gaseous GaFBr, name: bromofluorogallium / G0W0@ωB97X-D3(BJ)//ωB97X-D3(BJ) (remark: not checked against measurements) / vertical ionization energy from occupied level 7 (counted from the HOMO, degenerate levels as one): 15.9 eV / vertical ionization energy from occupied level 8 (counted from the HOMO, degenerate levels as one): 16.5 eV / vertical ionization energy from occupied level 9 (counted from the HOMO, degenerate levels as one): 24.1 eV / vertical ionization energy from occupied level 10 (counted from the HOMO, degenerate levels as one): 24.4 eV / vertical ionization energy from occupied level 11 (counted from the HOMO, degenerate levels as one): 27.8 eV / vertical ionization energy from occupied level 12 (counted from the HOMO, degenerate levels as one): 27.9 eV
gaseous MoClBr3, name: tribromochloromolybdenum / G0W0@ωB97X-D3(BJ)//ωB97X-D3(BJ) (remark: not checked against measurements) / vertical ionization energy from occupied level 7 (counted from the HOMO, degenerate levels as one): 12.6 eV / vertical ionization energy from occupied level 8 (counted from the HOMO, degenerate levels as one): 13.0 eV / vertical ionization energy from occupied level 9 (counted from the HOMO, degenerate levels as one): 13.0 eV / vertical ionization energy from occupied level 10 (counted from the HOMO, degenerate levels as one): 13.4 eV / vertical ionization energy from occupied level 11 (counted from the HOMO, degenerate levels as one): 13.8 eV / vertical ionization energy from occupied level 12 (counted from the HOMO, degenerate levels as one): 24.4 eV